Relaxed structures from a DFT study of the In vacancy at the P core of the perfect 60° dislocation in InP (F-43m)

They can include metastable forms and reference structures, such as a clean host or a free molecule. Learned potentials proposed many of the starting structures, and made any amorphous part.

The defect in the dipole's cell (In287P288, net moment 1 μB), relaxed in r2SCAN:
575
Lattice="19.6787 -20.5315 -0.9592 23.5939 20.5315 0.4259 0 0 16.707" pbc="T T T"
P 25.75 -0.468 -0.308
P 23.924 -3.843 -0.027
In 19.048 -2.969 -0.029
In 26.338 -2.986 -0.027
In 24.027 -16.696 0.144
P 21.709 -7.256 0.14
In 24.115 -6.405 0.114
P 16.703 -3.876 0.068
P 31.574 -3.562 0.109
P 11.461 -0.804 0.093
P 21.552 -17.545 0.182
In 16.827 -16.696 0.247
P 24.156 -14.115 0.215
In 26.598 -13.272 0.232
In 19.358 -13.247 0.248
P 26.647 -10.676 0.211
In 21.784 -9.82 0.204
In 29.075 -9.795 0.246
P 29.088 -7.18 0.164
In 16.901 -6.423 0.208
In 31.516 -6.218 0.21
P 16.966 -14.143 0.313
P 19.384 -10.687 0.254
In 14.627 -9.87 0.363
P 14.549 -7.339 0.36
In 12.049 -3.25 0.391
In 34.207 -2.893 0.409
P 12.24 -10.71 0.488
In 9.793 -6.58 0.575
P 42.189 -0.474 0.554
In 37.487 0.427 0.6
P 7.397 -7.338 0.724
P 9.713 -4.083 0.655
P 35.012 -0.419 0.683
P 38.017 2.946 0.748
In 5.404 -2.938 0.844
In 33.454 4.058 0.925
In 35.86 7.302 0.859
P 6.173 -0.458 1.04
In 1.392 0.447 1.042
P 33.444 6.564 0.979
In 8.717 0.425 1.058
P 31.096 3.172 1.059
In 31.013 10.68 1.076
P 9.252 2.947 1.192
In 28.662 7.345 1.163
P 28.619 9.867 1.187
In 11.802 3.66 1.348
P 11.781 6.293 1.298
P 26.311 6.418 1.303
P 14.213 9.845 1.279
P 21.493 9.816 1.342
In 16.651 10.683 1.336
In 23.892 10.694 1.295
P 23.963 13.249 1.325
P 16.732 13.265 1.331
In 26.358 14.155 1.26
P 26.578 16.701 1.345
In 26.444 3.875 1.364
P 19.121 6.4 1.405
In 14.194 7.233 1.353
In 21.526 7.257 1.379
In 19.182 14.096 1.358
P 19.418 16.656 1.42
In 21.883 17.544 1.406
P 16.862 2.972 1.498
P 24.102 2.959 1.488
In 19.268 3.838 1.506
P 14.946 -0.52 1.672
P 29.315 -0.419 1.736
In 17.294 0.431 1.726
In 24.513 0.427 1.748
P 22.144 -0.459 1.784
In 22.656 -2.986 2.038
In 31.426 0.851 2.026
P 20.272 -3.847 2.078
P 27.673 -3.799 2.096
In 15.495 -3.013 2.138
In 30.117 -2.893 2.136
P 25.37 -7.243 2.214
In 20.485 -6.403 2.222
In 27.792 -6.377 2.233
P 17.959 -17.581 2.324
In 20.382 -16.671 2.27
P 20.535 -14.109 2.33
In 22.955 -13.247 2.297
P 22.995 -10.675 2.292
P 30.278 -10.717 2.349
In 18.194 -9.827 2.345
In 25.415 -9.82 2.286
P 18.104 -7.274 2.297
P 32.731 -7.156 2.321
In 15.82 -13.258 2.408
P 15.819 -10.72 2.435
In 13.364 -6.539 2.471
In 35.206 -6.387 2.458
P 13.229 -4.021 2.467
P 35.399 -3.809 2.502
In 11.041 -9.911 2.591
P 10.996 -7.398 2.637
In 37.923 -2.996 2.552
In 41.05 0.42 2.641
P 38.589 -0.492 2.677
In 6.282 -6.439 2.833
In 8.776 -3.161 2.829
In 34.059 0.676 2.809
In 36.962 3.908 2.845
P 6.377 -3.904 2.945
P 37.023 6.434 2.924
P 34.567 3.156 2.989
P 2.518 -0.438 3.138
In 5.012 0.443 3.13
In 32.261 7.363 3.084
P 32.216 9.874 3.147
P 9.56 -0.725 3.249
P 5.506 2.985 3.225
In 29.918 4.036 3.16
P 29.871 6.544 3.236
In 8.008 3.79 3.276
P 8.112 6.379 3.301
In 27.446 10.722 3.288
P 27.48 13.258 3.343
In 10.568 7.194 3.374
In 25.113 7.277 3.395
P 17.864 9.815 3.43
P 25.068 9.825 3.379
In 20.285 10.668 3.43
In 13.004 10.751 3.354
P 20.37 13.232 3.444
In 22.789 14.112 3.419
In 25.455 17.587 3.439
P 13.141 2.86 3.473
P 27.644 3.006 3.456
P 15.453 6.382 3.459
P 22.733 6.392 3.471
In 17.876 7.241 3.483
P 23.028 16.667 3.488
In 13.587 0.3 3.646
P 20.507 2.967 3.616
In 15.556 3.799 3.554
In 22.89 3.839 3.565
In 20.896 0.427 3.844
In 28.071 0.496 3.787
P 18.512 -0.451 3.871
P 25.751 -0.471 3.868
P 23.924 -3.847 4.15
In 19.045 -2.973 4.149
In 26.337 -2.989 4.15
P 16.699 -3.873 4.249
P 21.707 -7.261 4.316
P 29.088 -7.185 4.338
In 24.113 -6.411 4.291
P 31.574 -3.565 4.284
P 21.534 -17.539 4.36
In 16.829 -16.696 4.422
In 23.99 -16.663 4.35
P 24.145 -14.094 4.393
In 19.357 -13.25 4.424
In 26.586 -13.254 4.417
P 19.381 -10.69 4.43
P 26.643 -10.666 4.385
In 21.783 -9.826 4.381
In 29.076 -9.799 4.421
In 16.905 -6.421 4.388
In 31.516 -6.222 4.385
P 11.425 -0.698 4.438
P 16.962 -14.141 4.49
In 14.637 -9.901 4.538
P 14.568 -7.374 4.533
P 12.251 -10.745 4.647
In 12.053 -3.149 4.555
In 34.208 -2.893 4.582
P 42.17 -0.475 4.725
In 9.813 -6.648 4.758
In 37.491 0.431 4.77
P 7.4 -7.352 4.9
P 9.786 -4.156 4.884
P 35.015 -0.418 4.856
P 38.017 2.952 4.923
In 5.345 -2.944 5.049
In 35.865 7.272 5.028
In 33.453 4.048 5.1
In 1.357 0.456 5.221
P 31.096 3.161 5.233
P 33.445 6.553 5.154
P 6.052 -0.461 5.281
In 8.576 0.377 5.309
In 28.659 7.337 5.339
In 31.013 10.664 5.253
P 9.208 2.888 5.401
P 28.615 9.86 5.363
In 26.341 14.143 5.443
In 11.772 3.6 5.523
In 26.443 3.87 5.539
P 11.771 6.249 5.483
P 26.309 6.413 5.478
In 14.183 7.209 5.531
P 14.206 9.826 5.458
P 21.481 9.806 5.519
In 16.644 10.671 5.514
In 23.88 10.686 5.472
P 23.947 13.241 5.503
P 16.728 13.255 5.508
In 19.177 14.09 5.536
P 26.535 16.692 5.531
P 19.107 6.383 5.582
In 21.512 7.245 5.556
P 19.412 16.652 5.596
In 21.877 17.54 5.584
P 16.837 2.952 5.68
P 24.101 2.954 5.664
In 19.251 3.819 5.686
P 14.824 -0.535 5.906
P 29.315 -0.423 5.913
In 17.209 0.404 5.92
In 24.516 0.423 5.923
P 22.149 -0.465 5.956
In 22.654 -2.993 6.215
In 31.429 0.841 6.203
P 20.268 -3.851 6.257
P 27.673 -3.802 6.272
In 15.508 -3.005 6.33
In 30.117 -2.897 6.312
P 25.37 -7.245 6.391
In 20.484 -6.406 6.4
In 27.792 -6.38 6.408
P 17.957 -17.581 6.502
In 20.379 -16.67 6.462
P 20.534 -14.108 6.509
In 22.954 -13.246 6.492
P 22.994 -10.675 6.473
P 30.276 -10.72 6.523
In 18.192 -9.831 6.524
In 25.414 -9.823 6.47
P 18.102 -7.278 6.478
P 32.729 -7.159 6.496
In 15.818 -13.261 6.591
P 15.815 -10.723 6.626
In 13.372 -6.58 6.63
In 35.203 -6.389 6.633
P 13.254 -4.059 6.58
P 35.395 -3.811 6.677
In 37.917 -2.996 6.727
In 11.056 -9.988 6.757
P 11.025 -7.488 6.795
In 41.042 0.421 6.821
P 38.583 -0.492 6.851
In 6.27 -6.479 7.009
In 8.722 -3.261 6.998
In 34.064 0.674 6.985
In 36.962 3.91 7.026
P 6.325 -3.944 7.123
P 37.018 6.437 7.113
P 34.566 3.156 7.167
P 2.439 -0.432 7.329
In 4.893 0.479 7.339
In 29.917 4.024 7.335
In 32.257 7.344 7.259
P 32.214 9.853 7.322
P 5.476 3.001 7.411
P 29.866 6.531 7.411
P 9.363 -0.808 7.51
In 7.976 3.814 7.475
P 8.101 6.394 7.476
In 13.001 10.748 7.53
In 27.436 10.708 7.463
P 27.465 13.243 7.52
P 27.642 2.999 7.633
P 15.436 6.359 7.641
P 22.729 6.387 7.645
In 10.563 7.189 7.552
In 25.108 7.27 7.569
P 17.856 9.802 7.608
P 25.059 9.817 7.554
In 20.278 10.66 7.609
P 20.362 13.225 7.622
In 22.78 14.107 7.601
In 25.433 17.583 7.637
P 13.091 2.835 7.685
In 15.537 3.773 7.743
In 22.889 3.834 7.739
In 17.864 7.225 7.661
P 23.01 16.662 7.671
P 20.507 2.962 7.79
P 18.517 -0.458 8.027
P 25.75 -0.475 8.043
In 13.571 0.315 7.984
In 20.898 0.422 8.009
In 28.071 0.491 7.963
P 23.923 -3.849 8.327
In 19.044 -2.977 8.331
In 26.337 -2.992 8.326
P 16.697 -3.879 8.434
P 21.536 -17.538 8.547
P 21.707 -7.261 8.494
P 29.088 -7.182 8.512
In 24.114 -6.411 8.468
P 31.575 -3.564 8.46
In 16.828 -16.7 8.602
In 24.006 -16.679 8.581
P 24.148 -14.103 8.581
In 19.358 -13.252 8.606
In 26.592 -13.268 8.62
P 19.381 -10.691 8.609
P 26.644 -10.673 8.565
In 21.782 -9.826 8.56
In 29.074 -9.797 8.597
In 16.899 -6.427 8.567
In 31.516 -6.22 8.561
P 11.262 -0.936 8.628
P 16.963 -14.145 8.669
In 14.627 -9.886 8.725
P 14.552 -7.355 8.73
In 12.06 -3.4 8.687
In 34.209 -2.892 8.759
P 12.241 -10.731 8.859
In 9.816 -6.817 8.91
P 42.147 -0.475 8.91
P 9.781 -4.345 8.967
P 35.016 -0.419 9.034
In 37.493 0.429 8.95
P 7.38 -7.398 9.074
P 38.016 2.95 9.102
In 5.356 -2.948 9.246
In 35.863 7.283 9.222
In 33.454 4.051 9.279
P 33.444 6.556 9.335
In 1.327 0.465 9.434
P 31.096 3.167 9.413
In 30.996 10.625 9.429
P 5.927 -0.425 9.472
In 8.342 0.488 9.527
In 28.652 7.319 9.515
P 28.599 9.839 9.537
P 9.164 2.935 9.594
P 14.205 9.829 9.633
In 26.343 14.148 9.625
In 11.755 3.627 9.746
In 26.441 3.863 9.716
P 11.76 6.266 9.667
P 26.301 6.404 9.654
In 14.178 7.213 9.714
In 21.519 7.249 9.732
P 21.486 9.809 9.696
In 16.643 10.672 9.691
In 23.885 10.688 9.651
P 23.951 13.243 9.682
P 16.725 13.256 9.684
In 19.173 14.09 9.713
P 26.539 16.696 9.717
P 24.098 2.95 9.84
P 19.114 6.389 9.757
P 19.401 16.652 9.773
In 21.861 17.541 9.767
P 16.85 2.96 9.858
In 19.26 3.827 9.86
P 14.885 -0.525 10.095
P 22.146 -0.466 10.128
P 29.316 -0.421 10.09
In 17.257 0.416 10.081
In 24.514 0.42 10.098
P 20.27 -3.852 10.436
P 27.674 -3.8 10.448
In 22.655 -2.993 10.392
In 31.429 0.845 10.377
In 15.477 -3.024 10.503
In 30.118 -2.895 10.489
In 20.378 -16.673 10.647
In 25.416 -9.82 10.645
P 25.371 -7.243 10.567
In 20.485 -6.407 10.577
In 27.794 -6.378 10.585
P 17.955 -17.582 10.683
P 20.536 -14.11 10.689
In 22.957 -13.244 10.672
P 22.996 -10.673 10.65
P 30.278 -10.702 10.698
In 18.193 -9.829 10.702
P 18.103 -7.276 10.656
P 32.731 -7.15 10.673
P 10.209 -0.919 10.665
In 15.819 -13.26 10.768
P 15.816 -10.722 10.801
In 13.356 -6.545 10.834
In 35.205 -6.384 10.81
P 13.21 -4.023 10.831
P 35.395 -3.807 10.856
In 37.917 -2.994 10.91
In 11.047 -9.94 10.975
P 11.001 -7.431 11.037
In 8.885 -3.229 11.031
P 38.58 -0.491 11.035
In 41.04 0.421 11.014
In 6.304 -6.413 11.171
In 34.063 0.674 11.163
In 36.962 3.908 11.206
P 6.443 -3.88 11.285
P 34.566 3.155 11.346
P 37.021 6.434 11.296
In 32.26 7.354 11.442
P 2.435 -0.435 11.514
In 29.918 4.031 11.515
P 32.215 9.864 11.505
P 5.519 2.97 11.612
P 29.868 6.539 11.591
In 27.453 10.727 11.639
In 4.923 0.431 11.662
P 8.112 6.372 11.666
In 10.555 7.211 11.743
In 25.116 7.279 11.747
P 25.074 9.828 11.731
In 13.004 10.758 11.706
P 27.501 13.264 11.689
P 27.643 3.004 11.81
In 8.062 3.76 11.806
P 15.459 6.395 11.815
P 22.736 6.394 11.822
In 17.881 7.246 11.836
P 17.866 9.819 11.784
In 20.287 10.669 11.785
P 20.365 13.232 11.798
In 22.783 14.11 11.778
P 23.004 16.663 11.847
In 25.422 17.591 11.818
P 13.134 2.908 11.867
In 15.553 3.814 11.914
In 22.894 3.84 11.916
P 20.512 2.968 11.967
In 13.57 0.363 12.102
In 28.073 0.495 12.14
P 18.525 -0.451 12.205
P 25.753 -0.472 12.219
In 20.906 0.428 12.185
P 23.926 -3.847 12.503
In 19.038 -2.973 12.503
In 26.339 -2.99 12.503
P 11.286 -0.662 12.521
In 24.116 -6.41 12.645
P 16.689 -3.871 12.61
P 31.574 -3.56 12.638
P 21.541 -17.543 12.726
In 24.013 -16.677 12.731
P 26.646 -10.663 12.742
In 21.785 -9.824 12.737
P 21.709 -7.259 12.671
P 29.089 -7.176 12.691
In 16.9 -6.419 12.745
In 31.517 -6.216 12.739
In 16.826 -16.697 12.781
P 16.964 -14.142 12.847
P 24.156 -14.099 12.757
In 19.358 -13.25 12.782
In 26.602 -13.255 12.782
P 19.384 -10.69 12.785
In 29.077 -9.789 12.774
In 14.633 -9.886 12.901
P 14.559 -7.358 12.904
In 12.04 -3.081 12.908
In 34.208 -2.891 12.938
P 12.248 -10.73 13.044
In 9.798 -6.553 13.114
P 42.158 -0.473 13.098
In 37.489 0.429 13.132
P 7.406 -7.325 13.249
P 9.756 -4.045 13.226
P 35.012 -0.417 13.213
P 38.015 2.949 13.282
In 5.323 -2.882 13.379
In 35.863 7.285 13.4
P 6.262 -0.557 13.531
In 33.454 4.052 13.458
P 33.445 6.558 13.514
In 1.349 0.45 13.627
P 31.096 3.169 13.591
In 31.019 10.691 13.604
P 9.316 2.686 13.75
In 28.664 7.35 13.692
P 28.624 9.874 13.716
P 11.802 6.325 13.835
P 26.314 6.421 13.831
P 14.221 9.861 13.81
In 23.888 10.687 13.826
In 26.35 14.134 13.792
In 11.673 3.692 13.874
In 26.447 3.878 13.893
P 19.12 6.398 13.934
In 14.202 7.252 13.886
In 21.524 7.253 13.909
P 21.489 9.812 13.872
In 16.656 10.692 13.867
P 23.955 13.238 13.854
P 16.733 13.271 13.862
In 19.182 14.098 13.892
P 26.548 16.668 13.868
P 16.859 2.976 14.029
P 24.105 2.96 14.017
In 19.267 3.835 14.037
P 19.41 16.658 13.954
In 21.873 17.544 13.951
P 14.895 -0.502 14.235
P 22.156 -0.46 14.303
P 29.314 -0.419 14.269
In 17.262 0.431 14.257
In 24.522 0.429 14.273
P 20.271 -3.848 14.607
P 27.674 -3.798 14.627
In 22.656 -2.988 14.566
In 31.425 0.849 14.561
P 25.372 -7.241 14.746
In 15.485 -2.994 14.686
In 30.118 -2.893 14.667
In 20.38 -16.67 14.815
In 22.958 -13.243 14.84
P 22.997 -10.672 14.827
In 25.418 -9.819 14.823
P 18.106 -7.276 14.829
In 20.486 -6.402 14.752
In 27.794 -6.376 14.764
P 17.956 -17.581 14.86
P 20.537 -14.107 14.864
In 15.819 -13.257 14.945
P 30.28 -10.696 14.879
In 18.195 -9.828 14.876
P 32.732 -7.146 14.852
P 15.819 -10.719 14.979
In 13.354 -6.518 14.985
In 35.207 -6.382 14.988
P 13.212 -3.996 14.961
P 35.397 -3.805 15.034
In 11.038 -9.893 15.128
In 37.919 -2.994 15.087
P 10.989 -7.378 15.178
P 38.582 -0.491 15.213
In 41.041 0.421 15.192
In 8.756 -2.928 15.312
In 34.059 0.675 15.342
In 6.303 -6.404 15.358
P 6.406 -3.877 15.432
In 36.961 3.909 15.383
P 34.566 3.156 15.524
P 37.022 6.436 15.472
P 9.728 -0.526 15.578
In 5.103 0.391 15.562
In 32.261 7.371 15.615
P 2.547 -0.444 15.673
P 5.556 2.955 15.742
In 8.096 3.761 15.691
In 29.919 4.041 15.691
P 32.215 9.884 15.677
P 8.122 6.372 15.827
P 29.871 6.549 15.767
In 27.456 10.733 15.818
In 10.562 7.216 15.894
In 25.119 7.284 15.924
P 25.078 9.832 15.908
In 13.006 10.763 15.883
P 27.501 13.269 15.869
P 13.137 2.919 15.988
P 27.645 3.01 15.987
P 15.464 6.4 15.99
P 22.74 6.399 16
In 17.885 7.251 16.014
P 17.871 9.825 15.96
In 20.292 10.674 15.962
P 20.375 13.237 15.975
In 22.795 14.115 15.952
P 23.037 16.668 16.022
In 25.468 17.595 15.972
P 20.517 2.973 16.144
In 15.56 3.819 16.086
In 22.897 3.846 16.093
In 13.639 0.406 16.266
In 28.07 0.5 16.318
P 18.542 -0.446 16.374
In 20.918 0.433 16.361
